Task: estimate the r²SCAN on HSE06 geometries result for vanadium on the Ti site in antiferrodistortive SrTiO3 (charge -1, spin 1, about C1 symmetry, nucleus: V with 6 O at 1.96 to 2.03 Å, part of the defect and with the most spin) (remark: transition-metal guests' couplings missed their lab check; some of the distortion may be the host's own; the orbital term is left out, and may be large).
Answer: isotropic ⁵¹V hyperfine coupling a -89.1 MHz and axial ⁵¹V hyperfine coupling b (A∥ = a + 2b) 42.7 MHz

Task: estimate the PBEsol on HSE06 geometries result for As on the Si site paired with vanadium on the Si site in 4H-SiC (space group P6_3mc) (4H polytype, charge +1, spin 1/2, on the hexagonal site of Si and the quasi-cubic site of Si, about Cs symmetry, nucleus: V with 4 C at 1.94 to 2.02 Å, part of the defect and with the most spin) (remark: transition-metal guests' couplings missed their lab check; the orbital term is left out, and may be large).
Answer: isotropic ⁵¹V hyperfine coupling a -59.7 MHz and axial ⁵¹V hyperfine coupling b (A∥ = a + 2b) 74.5 MHz

Task: estimate the PBEsol on HSE06 geometries result for vanadium (V, which isn't a vacancy) on Si's site in beta-Si3N4 (space group P63/m) (charge -1, spin 1, about Cs symmetry, nucleus: V with 4 N at 1.88 to 1.94 Å, part of the defect and with the most spin) (remark: transition-metal guests' couplings missed their lab check; the orbital term is left out, and may be large).
Answer: isotropic ⁵¹V hyperfine coupling a -84.0 MHz and axial ⁵¹V hyperfine coupling b (A∥ = a + 2b) -20.7 MHz

Task: estimate the PBEsol on HSE06 geometries result for interstitial vanadium (V, which isn't a vacancy) in zinc-blende SiGe (space group F-43m) (an ordered alloy, charge +1, spin 2, about Td symmetry, nucleus: V with 4 Si at 2.51 Å and 6 Ge at 2.80 to 2.82 Å, part of the defect and with the most spin) (remark: transition-metal guests' couplings missed their lab check; the ground state is unsure; not a gapped ground state in this method; the orbital term is left out, and may be large).
Answer: isotropic ⁵¹V hyperfine coupling a -43.6 MHz and axial ⁵¹V hyperfine coupling b (A∥ = a + 2b) 0.00 MHz

Task: estimate the DD-PBE0 on HSE06 geometries result for vanadium on the Ga site in monoclinic InGaZnO4 (space group P2/m) (Ga and Zn ordered in rows, charge 0, spin 1, about Cs symmetry, nucleus: V with 5 O at 1.89 to 2.14 Å, part of the defect and with the most spin) (remark: transition-metal guests' couplings missed their lab check; the orbital term is left out, and may be large).
Answer: isotropic ⁵¹V hyperfine coupling a -123 MHz and axial ⁵¹V hyperfine coupling b (A∥ = a + 2b) 34.3 MHz